Pbcn-phase HfO2 with La substituting 6.25% of the cations, compensated by O vacancies at 1.56% of O sites (lattice-matched to the polar phase's (001) plane under -3% biaxial strain, own minimum-energy orientation, cation disorder from a single Hf30La2O63 SQS) was studied in r²SCAN+rVV10, where its cell volume divided by the number of cation sites equals 36.00 Å³ and its mean in-plane stress (tensile positive) equals -6.4 GPa.
A C atom (in CH3; bonded to 3 H, and to 3 W of the surface) of the adsorbed product of the step InMe3 → InMe2* + Me* on uncovered (110) face of tungsten (adsorbed at a surface density of 0.88 × 10¹⁴ per cm²) was studied in RPBE ΔSCF on r²SCAN+rVV10 geometries (remark: its lab check passed, but had no case like this; the product may have lower forms), where its C 1s core-level binding energy relative to EF (calibrated against one experimental peak) equals 284.51 eV.
An O atom (neighbours Ga at 1.87 Å (which has 4 O), Ga at 1.88 Å (4 O), Zn at 1.93 Å (4 O); 2.53 Å from the defect) at an O vacancy (charge 0; the missing O was bonded to 2 Ga and 1 Zn; nearest metals Ga at 1.6 Å, Ga at 1.6 Å, Zn at 2.3 Å, Ga at 2.9 Å and Ga at 3.2 Å) in amorphous gallium zinc oxide with an atomic Ga:Zn ratio of 5:1 (broadening = 1 eV, energy calibrated to expt. ZnO peak) was studied in r²SCAN with a full core hole (remark: such values missed their lab check; a learned potential made the glass), where its O K-edge absorption threshold (taken at a cross-section of 0.25 Mb) equals 532.88 eV, its spectral centroid Ec of the oxygen K-edge absorption in the range 528 to 548 eV equals 538.75 eV, its X-ray absorption peak energy Ep (O K edge, 1st of 3 peaks) equals 534.2 eV, its O K-edge photoabsorption peak location (no. 2 of 3) equals 537.5 eV and its energy position of peak 3 of 3 in the O K-edge absorption spectrum equals 545.2 eV.
Within r²SCAN on r²SCAN+rVV10 geometries, the reaction Sr-O + NH3 → Sr-NH2 + H-O of one molecule with one Sr-O bond in a-SrTiO3 (for one 2.54 Å bond chosen for a low-energy transition state, attacked Sr bonded to 6 O, leaving O bonded to 1 Ti and 3 Sr at 98°, 109° and 133° to that bond) (remark: not checked against measurements; a learned potential made the glass; other bonds change too; the search is unsure in glasses with a metal) is found to have a ΔE(free molecule + empty glass → pre-reaction complex) of -0.05 eV.
Within ωB97M-V without VV10//ωB97X-D3(BJ), gaseous YH(NMe2)2 (name: bis(dimethylamido)hydridoyttrium) (remark: not checked against measurements) is found to have an isotropic static electronic polarizability of 17.7 Å³.
Ni(CO)4* dissociation to Ni(CO)3* + CO* on NiAl(100)-Al was studied in optB88-vdW//rev-vdW-DF2 (remark: this method puts whole depositions too far uphill), where its ΔE of reaction with adsorbates at infinite separation equals -1.03 eV.
The recoil ejection of SiBr from the surface of pristine Si(100) in the p(2×2) buckled-dimer reconstruction after an uptake of 1.7 Br atoms nm⁻² (SiBr group with 3 Si–Si bonds to the solid and its Si at 2.08 Å below the outermost atom, launched as a whole with 16.93 eV along the outward normal, 1.18 nm² surface cell, T = 0 K, single trajectory) was studied in r²SCAN molecular dynamics, where its upward displacement of the SiBr after 77.82 fs equals 3.54 Å, its upward displacement of the SiBr after 91.34 fs equals 4.05 Å and its upward displacement of the SiBr after 104.44 fs equals 4.55 Å.
A Ga atom (bonded to 4 O; 3.62 Å from the defect) at an O vacancy holding one H (charge +1; as H on metal; the missing O was bonded to 4 Ga; nearest metals Ga at 1.9 Å, Ga at 2.2 Å, Ga at 2.3 Å, Ga at 2.5 Å and Ga at 3.3 Å) in amorphous indium gallium oxide with an atomic In:Ga ratio of 1:5 was studied in LAK on r²SCAN geometries (remark: such values missed their lab check; a learned potential made the glass), where its ⁷¹Ga quadrupolar coupling constant C_Q equals 18.3 MHz.
Within PBEsol, interstitial N at the coincidence interface of tetragonal MoSi2(110) with N-terminated wurtzite AlN(000-1) (one solute atom per 0.71 nm², matched at 4:9 surface cells, rotated by 0.1°, AlN strained by -2.8% and -3.1%) (remark: the same calculation in r2SCAN missed its lab check; an idealized interface, with no sites tried inside the AlN; on the faces it's nearly two separate defects; may depend strongly on the coverage; the conductor would break within itself first; the fracture surfaces are metastable) is found to have a Δ(2γ_int) per solute atom in the Rice-Wang model, solute on the MoSi2 fracture surface (negative = embrittling) of -1.01 eV.
Interstitial Fe in rhombohedral BaTiO3 in R3m was studied in r2SCAN (remark: this charge state isn't settled), where its Bader charge on Fe for defect charge state q = -2 equals 0.61 e.
Within HSE06 on r²SCAN+rVV10 geometries, Ba-doped polar orthorhombic HfO2 (Pca2₁) with Ba on 6.25% of cation sites and charge-compensating vacancies on 3.12% of O sites ((001) thin film, -2% epitaxial strain, one Hf30Ba2O62 SQS supercell, lowest unconstrained path found for ferroelectric switching of 32 f.u.) is found to have a calculated band gap (at the transition state) of 5.39 eV.
the aqueous conversion of [Ca(C6H4O2)(OH)(H2O)5]⁻ (distorted dodecahedral, singlet, ligand bound by 2 phenolic O) to [Ca(C6H4O2)(OH)(H2O)5]⁻ (pentagonal bipyramidal, singlet, ligand bound by 1 phenolic O) (ligand, in any protonation state: catecholate) was studied in PBE0-D3(BJ)/SMD//B3LYP-D4 with no outer waters (remark: not checked against measurements), where its change in standard Gibbs free energy at 25 °C equals -4.2 kJ mol⁻¹.
Within r²SCAN+rVV10, ruthenium substituted on a Si site at the CSL interface between C54-type TiSi2(001) and bilayer graphene (substituting for Si 3.7 Å from the interface plane, one solute atom per 0.59 nm², matched at 1:4 surface cells, rotated by 0.1°, graphene strained by -2.8% and -3.4%, with a the shortest axis and c the longest) (remark: not checked against measurements; an idealized interface, with no sites tried inside the graphene) is found to have an energy of the segregated solute minus that of the solute on a substitutional site in bulk TiSi2 of -0.79 eV.
One Cl2 molecule in amorphous SiO2 with one OH group to six Si (modelled as Si36O75H6) (at one cell's lowest site, centred 2.83 Å from the nearest atom of the undisturbed glass, closest contact Cl to O 2.58 Å) was studied in PBE0-D3(BJ) on r²SCAN+rVV10 geometries (remark: not checked against measurements; the glass is a bond-switching model), where its binding energy of the dissolved species in the host (free gas as zero, negative if bound) equals -0.32 eV.
a shorted FeCAP made of (001)-oriented Pca21 HfO2 and W(110) electrodes (8 cation planes thick, bcc W strained to fit the film, abrupt single-domain model, polarization counted from cubic fluorite, with 1/2 H added for each outermost cation at its top interface, polarized toward the top interface, at the interface that the polarization points toward) was studied in r²SCAN+rVV10 (remark: not checked against measurements), where its areal number density of film Hf to electrode W contacts equals 28.0 per nm², its shortest contact distance between film Hf and electrode W atoms equals 2.83 Å and its mean interfacial bond length between film Hf and electrode W equals 3.25 Å.
a single Nb-for-Co substitution 3.0 Å under the mixed Co–Si termination of CoSi(100) was studied in BEEF-vdW on rescaled rev-vdW-DF2 geometries (remark: the same calculation in rev-vdW-DF2 missed its lab check on pure metals), where its segregation energy ΔE_seg referenced to a like site 4.3 Å beneath the surface (negative values favour this site) equals -0.47 eV.